Computed values

Crystal  Symmetry  Case  Theory  Remark  Result
clean (-111) face of ZrO2 in the monoclinic phase  -  N atom (bonded to 2 C, and to Zr of the surface) of intact adsorbed pyridine, θ = 0.75 nm⁻²  r2SCAN on r2SCAN+rVV10 geometries  -  Bader charge of N (ground state) -1.37 e; Bader charge of N (with the core hole, counting its charge) -1.22 e; adsorbate's gain of Bader electrons with the core hole (which overstates the charge transfer) 0.17
beta-Si3N4  P63/m  Nb on Si's site, charge +1  r2SCAN  -  Bader charge of N (one atom 3.4 Å from the defect's centre) -2.31 e
hexagonal gallium mononitride  -  Y_Ga center, charge state 0  r2SCAN  -  Bader charge of N (mean over 4 atoms 2.2 Å from the defect's centre) -1.69 e; Bader charge of N (one atom 3.1 Å from the defect's centre) -1.63 e; Bader charge of Ga (mean over 3 atoms 3.2 Å from the defect's centre) 1.61 e; Bader charge of Ga (mean over 7 atoms 3.3 Å from the defect's centre) 1.61 e; Bader charge of N (mean over 2 atoms 3.7 Å from the defect's centre) -1.62 e; Bader charge of Ga (one atom 5.1 Å from the defect's centre) 1.61 e
monoclinic HfO2  P21/c  interstitial N, charge +1, atom: N with 2 O at 1.47 to 1.52 Å and 2 Hf at 2.16 to 2.45 Å, part of the defect  r2SCAN  -  Bader charge of N (ground state) -0.17 e
clean Si-Co-Si trilayer-terminated CoSi2(111)  -  N atom (in C6H18N3Sn; bonded to 2 C and Sn) of reacted Sn(NMe2)4 (split into C6H18N3Sn (on Co and Si) and C2H6N (on Si)), θ = 0.91 nm⁻²  r2SCAN on r2SCAN+rVV10 geometries  other products may be lower  Bader charge of N (ground state) -1.28 e
SiO2(101) (α-cristobalite, single SiOH: 4.9 nm⁻²)  -  N atom (in C8H18MoN2; bonded to C and Mo; accepting an H bond from O; one of 2 alike) of the adsorbed product of the step O-Mo(NtBu)2(NMe2)* + H → O-Mo(NtBu)2* + HNMe2 (earlier: Mo(NtBu)2(NMe2)2 binds at O-H and loses NMe2 as HNMe2), θ = 0.61 nm⁻²  r2SCAN on r2SCAN+rVV10 geometries  the product may have lower forms  Bader charge of N (ground state) -1.16 e; Bader charge of N (with the core hole, counting its charge) -1.07 e; adsorbate's gain of Bader electrons with the core hole (which overstates the charge transfer) 0.22; range of the initial-state N 1s shifts over the like atoms (highest less lowest) 0.09 eV
wurtzite aluminium nitride  P6_3mc, hexagonal  B_Al center, charge state 0  r2SCAN  -  Bader charge of N (mean over 4 atoms 1.7 Å from the defect's centre) -2.32 e; Bader charge of Al (mean over 8 atoms 3.0 Å from the defect's centre) 2.39 e; Bader charge of Al (mean over 4 atoms 3.1 Å from the defect's centre) 2.39 e; Bader charge of N (one atom 3.1 Å from the defect's centre) -2.39 e; Bader charge of Al (one atom 5.0 Å from the defect's centre) 2.40 e
gaseous bis(tert-butylamino)silane (SiH2(NHtBu)2)  -  N atom (bonded to H, C and Si; one of 2 alike), free molecule  r2SCAN on r2SCAN+rVV10 geometries  -  Bader charge of N (ground state) -1.58 e; Bader charge of N (with the core hole, counting its charge) -1.37 e